DFT results

Q: What does r²SCAN with the coupling to phonons give for orthorhombic ScTi2N3 (space group Immm)?
A: The γ (r2SCAN, with SOC correction if any) is 7.40 mJ/(mol K²).

Q: What does DFT (r2SCAN) give for α-Zn2V2O7 (space group C2/c)?
A: The D_calc is 3.95 g/cm3, the decomposition energy (negative if stable) is -20 meV/atom and the crystal binding energy relative to isolated atoms is 5.17 eV atom⁻¹.

Q: What does DFT (r2SCAN) give for Pd5InP (space group P4/mmm)?
A: The vF (rms) is 6.71 10⁵ m/s, the unscreened plasma frequency along a is 3.15 eV, the ωp,b is 3.15 eV and the c-axis plasma energy ħω_p is 3.83 eV.

Task: estimate the DFT (r2SCAN) result for orthorhombic NdCrB4 (space group Pbam) (remark: 4f levels left out).
Answer: theoretical E_gap 0.00 eV

Task: estimate the Meep, on r²SCAN+rVV10 result for orthorhombic SrPtSb2 (space group Cmcm).
Answer: ER of the wire-grid polarizer (WGP) at 365 nm 23.0 dB and WGP transmittance at 365 nm 65 %

Task: estimate the DFT (r2SCAN) result for tetragonal Zn2AsI (space group I-42d).
Answer: B0 40 GPa

Task: estimate the DFT (r2SCAN) result for monoclinic Sr3Al2As4 (space group C2/c).
Answer: largest principal value of the lattice thermal conductivity tensor at 300 K calculated with the r²SCAN functional 1.94 W/m·K

Task: estimate the DFT (r2SCAN) result for the (111) surface of YCu4Si2 (space group P42/mnm).
Answer: E_surf 1.55 J/m2

Task: estimate the HSE06 with spin-orbit coupling result for tetragonal CaC4O4 (space group I4/mcm).
Answer: theoretical E_gap 3.59 eV

Q: What does r²SCAN+rVV10 give for rhombohedral CdIn4Sb4Se (space group R3m)?
A: The B0 is 46 GPa.

Q: What does r²SCAN, from the Fermi surface give for orthorhombic V3B4 (space group Immm)?
A: The mean plasma frequency is 4.85 eV.

Task: estimate the Slack's formula on r²SCAN's elastic constants result for hexagonal Sc2O2S (space group P63/mmc).
Answer: Slack-model lattice thermal conductivity κL at 300 K 13.7 W/m·K

Task: estimate the HSE06 with spin-orbit coupling result for beta-Ga2Se3 (space group Cc).
Answer: energy gap Eg from HSE06 with spin-orbit interaction 1.89 eV

Task: estimate the DFT (r2SCAN) result for the (001) surface of Fe3Pb (space group Pmmn).
Answer: E_surf 0.72 J/m2

Q: What does hybrid DFT (HSE06) give for tetragonal AgHg2AlTe4 (space group I-42m)?
A: The highest principal lattice thermal conductivity at 300 K from the Peierls–Boltzmann equation with the HSE06 hybrid functional is 1.22 W/m·K.

Q: What does Boltzmann equation in PET-MAD, on a structure that the potential relaxed and DFT didn't give for orthorhombic K2SrCdSb2 (space group Pmc21) (temperature: 300)?
A: The coherence fraction κC/κL at 300 K (MLIP, BTE) is 16.90 %, the relative weight of the four-phonon channel in the scattering of phonons that carry heat, from MLIP-based Boltzmann transport at 300 K is 8.5 %, the phonon MFP at 50% of cumulative κL at 300 K from the Boltzmann transport equation with an MLIP is 11.1 nm, the κL along a at 300 K (MLIP, BTE) is 1.02 W/m·K, the phononic thermal conductivity κph parallel to the crystallographic b axis at 300 K from the BTE with a machine learning potential (MLP) is 0.56 W/m·K and the phonon thermal conductivity along the c axis at 300 K from the BTE with an ML potential is 0.79 W/m·K.

Task: estimate the DFT (r2SCAN) result for rhombohedral SbSiTe3 (space group R-3) (carriers: electrons, per-atom: 0.02).
Answer: superconducting critical temperature Tc with 0.02 added electrons per atom in r2SCAN 1.5 K, r2SCAN superconducting transition temperature from anisotropic theory with 0.02 added electrons per atom 1.5 K, r2SCAN electron-phonon coupling constant λ at a doping of 0.02 electrons per atom 0.56 and r2SCAN logarithmically averaged phonon energy ħω_log with 0.02 added electrons per atom 7.7 meV

Q: What does r²SCAN+rVV10 give for the (1 1 1) face of Cs2AgBiCl6 double perovskite (space group Fm-3m)?
A: The E_surf is 0.28 J/m2.

Task: estimate the Boltzmann equation in the hybrid HSE06 result for monoclinic Y4In2O (space group P21/m).
Answer: coherence (tunnelling) conductivity normalised to total κL at 300 K (HSE06 + BTE) 5.73 % and average phonon linewidth-to-frequency ratio at 300 K from the Boltzmann transport equation with HSE06 1.63 %

Q: What does Boltzmann equation in r²SCAN+rVV10 give for rhombohedral ScInTe3 (space group R3m) (temperature: 300)?
A: The isotropic average of the lattice thermal conductivity tensor at 300 K (Boltzmann transport, r2SCAN meta-GGA) is 4.16 W/m·K, the lowest directional κL at 300 K (r2SCAN, phonon BTE) is 1.30 W/m·K, the r2SCAN Boltzmann-transport lattice thermal conductivity anisotropy (highest/lowest direction) at 300 K is 4.31 and the mean relative phonon linewidth at 300 K (dispersion-corrected r2SCAN) is 1.3 %.

Task: estimate the r²SCAN+rVV10 result for the (1 1 0) face of tetragonal ZnAlBS4 (space group I-4).
Answer: E_surf 0.62 J/m2

Q: What does DFT-PBEsol give for Ti6InBi (space group Pm-3)?
A: The theoretical E_gap is 0.00 eV.

Q: What does DFT-PBEsol give for monoclinic Ca2Pd2In (space group C2/c)?
A: The intrinsic resistivity at 300 K is 20.3 μΩ cm.

Q: What does DFT (r2SCAN) give for monoclinic GaAl2P3 (space group Cc)?
A: The mean atomic volume is 20.5 Å^3/atom.